compound  symmetry  measured  functional  remark  E_form [eV per atom]
trigonal C1 Hf6  P-31m, #162  -  SOGGA  -  -0.26
monoclinic trilithium vanadate  C2/m, #12  -  RPA@r2SCAN  doubtful: it includes the strain energy of another functional's geometry  -2.32
cubic Ga1 Ti6 Zn1  Pm-3, #200  -  DFT (LDA)  doubtful: it includes the strain energy of another functional's geometry  -0.26
orthorhombic Cd4 Hg2 S1 Se1 Te4  C222, #21  -  hybrid DFT (HSE06)  -  -0.51
monoclinic S4 Sn1 W1  Cm, #8  -  r2SCAN+D3(BJ)  -  -0.42
tetragonal Cd1 O6 Sn2 Zn3  P4mm, #99  -  r2SCAN+rVV10  -  -1.19
rhombohedral Fe3 Ni1  R-3m, #166  -  DFT (LDA)  doubtful: it includes the strain energy of another functional's geometry  0.06
Cr2Cu3Ge  P63/mmc  -  OFR2  not the ground state  0.19
trigonal C2 N2 Nb3 W1  P3m1, #156  -  BEEF-vdW  -  -0.60
tetragonal Cu8 Zr1  I4/mmm, #139  -  DFT-PBEsol  -  0.04
trigonal Mo2 V1  P-3m1, #164  -  DFT (r2SCAN)  -  -0.12
Al5N3As2  I4/mmm  -  DFT (r2SCAN)  -  -0.35
tetragonal CHN  I4mm, #107  -  PET-MAD-S 1.6+D3(BJ) (machine-learned potential)  -  0.31
LiLaTi2O6  R3  -  r2SCAN+rVV10  doubtful: it includes the strain energy of another functional's geometry  -3.39
monoclinic S1 Sb1 Sc1 Te2  Cm, #8  -  DFT-PBEsol  -  -0.41
monoclinic Cr1 Ir6 Mn3 Nb2  C2/m, #12  -  DFT-PBEsol  doubtful  -0.37
tetragonal Co2 Ga2 Hf1 Ir2 Ti1  P-4m2, #115  -  DFT-PBEsol  -  -0.66
Li3PSe4  Pmn21  -  PET-OMAD-S (machine-learned potential)  -  -0.75
rhombohedral Ge1 Se3 Ti1  R-3, #148  -  r2SCAN+D3(BJ)  -  -0.79
Zr4SnS10  C2/m  -  PET-OMat-S (machine-learned potential)  doubtful: it includes the strain energy of another functional's geometry  -1.29
orthorhombic Ca2 Se4 Sn1  Cmmm, #65  -  SevenNet-l3i5 (machine-learned potential)  -  -1.28
USb  Pm-3m  USb (Fm-3m): formation enthalpy = -138.5 kJ/mol (298.15 K, direct reaction calorimetry)  rVV10  -  -0.29
orthorhombic Ag5 Pt3  Cmmm, #65  -  r2SCAN+SOC  doubtful: it includes the strain energy of another functional's geometry  0.02
rhombohedral Cu3 Pt4  R3, #146  -  DFT-PBEsol  -  -0.10